A H(i) center in rhombohedral LaAlO3 (space group R-3c) (minimum-energy configuration at every charge state) was studied in r2SCAN (remark: rough, as the host's stress is far from linear; not checked against measurements), where its charge-state -1 relaxation volume, Fermi level pinned to the valence band edge equals 6.0 Å^3, its relaxation volume for q = -1, E_F at the CBM equals 6.9 Å^3, its linear strain dependence of the formation energy under in-plane biaxial tension on (001), defect charge -1, Fermi level pinned at the valence band edge equals -53 meV/%, its strain sensitivity of the defect formation energy under [100] uniaxial tensile stress, signed minimum over orientations (q = -1, Fermi level at VBM) equals -142 meV/% and its maximum strain derivative of the defect formation energy over orientations, uniaxial tension along [100], charge state -1, Fermi level at the VBM equals 61 meV/%.